First-principles data

compound; space group; case; theory; remark; result
BaAu₂; P6/mmm, #191; -; GGA-PBEsol; -; "C33 49.61 GPa; C44 21.81 GPa; Poisson's ratio (Voigt–Reuss–Hill average) 0.345; polycrystalline longitudinal elastic wave velocity vl 2.678 km s⁻¹; shear sound speed (polycrystalline) 1.303 km s⁻¹; Debye temperature ΘD from the average sound velocity 145.1 K"
SrCoSb; P63/mmc; -; HSE; doubtful: the run may have ended in a false, metastable or unconverged electronic or spin state; "C33 79.06 GPa; C44 27.31 GPa"
CaB₂GeO₆; R3̄, #148; -; GGA-PBEsol; -; "C33 157.3 GPa; C44 52.35 GPa; Poisson's ratio (Voigt–Reuss–Hill average) 0.279; polycrystalline longitudinal elastic wave velocity vl 7.800 km s⁻¹; shear sound speed (polycrystalline) 4.318 km s⁻¹; Debye temperature ΘD from the average sound velocity 664.4 K"
CsRbPtC₂; P3m1, #156; -; GGA-PBEsol; -; "C33 307.0 GPa; C44 4.78 GPa; Poisson's ratio (Voigt–Reuss–Hill average) 0.316"
TiVIr₆; P6̄m2, #187; -; r²SCAN; -; "C33 644.4 GPa; C44 152.9 GPa; Poisson's ratio (Voigt–Reuss–Hill average) 0.262; polycrystalline longitudinal elastic wave velocity vl 5.600 km s⁻¹; shear sound speed (polycrystalline) 3.182 km s⁻¹; Debye temperature ΘD from the average sound velocity 436.6 K"
TlInF₆; R3̄, #148; lattice fixed to that of TlGaF₆; GGA-PBEsol; -; "C33 62.64 GPa; C44 35.16 GPa; Poisson's ratio (Voigt–Reuss–Hill average) 0.347; polycrystalline longitudinal elastic wave velocity vl 3.327 km s⁻¹; shear sound speed (polycrystalline) 1.609 km s⁻¹; Debye temperature ΘD from the average sound velocity 225.8 K"
CaAuAg₃; I4mm, #107; lattice fixed to that of CaAuCd₃; GGA-PBEsol; -; "C33 73.33 GPa; C44 15.75 GPa; Poisson's ratio (Voigt–Reuss–Hill average) 0.337; polycrystalline longitudinal elastic wave velocity vl 2.696 km s⁻¹; shear sound speed (polycrystalline) 1.338 km s⁻¹; Debye temperature ΘD from the average sound velocity 156.7 K"
NbAuIn; P63/mmc; -; GGA-PBEsol; -; "C33 210.5 GPa; C44 56.26 GPa; Poisson's ratio (Voigt–Reuss–Hill average) 0.356; polycrystalline longitudinal elastic wave velocity vl 4.266 km s⁻¹; shear sound speed (polycrystalline) 2.018 km s⁻¹; Debye temperature ΘD from the average sound velocity 256.4 K"
ordered CdS₀.₂₅Se₀.₅Te₀.₂₅; P4/mmm, #123; -; SG4; -; "C33 123.0 GPa; C44 24.31 GPa; Poisson's ratio (Voigt–Reuss–Hill average) 0.309; polycrystalline longitudinal elastic wave velocity vl 3.958 km s⁻¹; shear sound speed (polycrystalline) 2.080 km s⁻¹; Debye temperature ΘD from the average sound velocity 244.0 K"
SrLiP; P6₃/mmc, #194; lattice fixed to that of SrLiAs; optPBE-vdW; -; "C33 59.56 GPa; C44 30.69 GPa; Poisson's ratio (Voigt–Reuss–Hill average) 0.148; polycrystalline longitudinal elastic wave velocity vl 5.059 km s⁻¹; shear sound speed (polycrystalline) 3.253 km s⁻¹; Debye temperature ΘD from the average sound velocity 368.1 K"
Mg₄MnSe₄Te; I4̄, #82; -; GGA-PBEsol; -; "C33 56.15 GPa; C44 19.72 GPa; largest local magnetic moment (spin contribution) 4.255 Bohr magnetons; Poisson's ratio (Voigt–Reuss–Hill average) 0.366; polycrystalline longitudinal elastic wave velocity vl 4.197 km s⁻¹; shear sound speed (polycrystalline) 1.928 km s⁻¹"
Sc₄PtNi₂Sn; R3̄m, #166; -; r²SCAN; -; "C33 174.0 GPa; C44 31.28 GPa; Poisson's ratio (Voigt–Reuss–Hill average) 0.375; polycrystalline longitudinal elastic wave velocity vl 4.646 km s⁻¹; shear sound speed (polycrystalline) 2.078 km s⁻¹; Debye temperature ΘD from the average sound velocity 266.9 K"
Sc₄IrCu₃; P4/mmm, #123; -; GGA-PBEsol; -; "C33 153.4 GPa; C44 57.92 GPa; Poisson's ratio (Voigt–Reuss–Hill average) 0.330; polycrystalline longitudinal elastic wave velocity vl 4.896 km s⁻¹; shear sound speed (polycrystalline) 2.465 km s⁻¹; Debye temperature ΘD from the average sound velocity 323.6 K"
Zr₃Fe₂Au; P4/mmm, #123; -; GGA-PBEsol; -; "C33 244.8 GPa; C44 44.25 GPa; Poisson's ratio (Voigt–Reuss–Hill average) 0.363; polycrystalline longitudinal elastic wave velocity vl 4.796 km s⁻¹; shear sound speed (polycrystalline) 2.222 km s⁻¹; Debye temperature ΘD from the average sound velocity 292.1 K"
CuAlBr₄; I4̄, #82; lattice fixed to that of CuGaBr₄; GGA-PBEsol; -; "C33 20.84 GPa; C44 10.71 GPa; Poisson's ratio (Voigt–Reuss–Hill average) 0.180; polycrystalline longitudinal elastic wave velocity vl 2.098 km s⁻¹; shear sound speed (polycrystalline) 1.311 km s⁻¹; Debye temperature ΘD from the average sound velocity 139.7 K"
Rh₈Ge; I4/mmm, #139; -; GGA-PBEsol; -; "C33 389.1 GPa; C44 141.1 GPa; Poisson's ratio (Voigt–Reuss–Hill average) 0.330; polycrystalline longitudinal elastic wave velocity vl 5.839 km s⁻¹; shear sound speed (polycrystalline) 2.940 km s⁻¹; Debye temperature ΘD from the average sound velocity 411.4 K"